Computed values

Br substituted for a single top-layer Ti atom at the Si/Ti-terminated (131) face of C54-structured TiSi2, axes a < b < c, Br relaxes off the site by BEEF-vdW on rescaled rev-vdW-DF2 geometries (remark: the same calculation in rev-vdW-DF2 missed its lab check on pure metals; metastable, as the impurity lies lower away from the site) -> E_sub (Br from HBr(g) − ½H2(g), Ti to Ti(s)) 0.44 eV
Ti(0001) with one Ti atom 2.2 Å below the surface replaced by Ni by RPBE on rescaled rev-vdW-DF2 geometries (remark: the same calculation in rev-vdW-DF2 missed its lab check on pure metals; magnetic, but relaxed without spin) -> formation energy of substitutional Ni with respect to elemental solid Ti and ferromagnetic bulk Ni -0.16 eV, impurity segregation energy, E(this site) − E(same site type 4.5 Å deep) 0.00 eV